## wurtzite BeO (P63mc), interstitial Fe
HSE06 results
remark: the guest may have taken a host atom's site
distance from the Fe atom to its nearest neighbour, O (charge +3): 1.77 Å
distance from the Fe atom to its nearest neighbour, O (charge +2): 1.85 Å
distance from the Fe atom to its nearest neighbour, O (charge 0): 1.91 Å

## ferroelectric LiTaO3 (#161), iron interstitial defect (Fe_i)
DD-RSH-CAM results
remark: the guest may have taken a host atom's site
distance from the Fe atom to its nearest neighbour, O (charge +5): 1.88 Å
distance from the Fe atom to its nearest neighbour, O (charge +3): 1.96 Å
distance from the Fe atom to its nearest neighbour, O (charge +2): 2.07 Å
distance from the Fe atom to its nearest neighbour, O (charge +1): 2.01 Å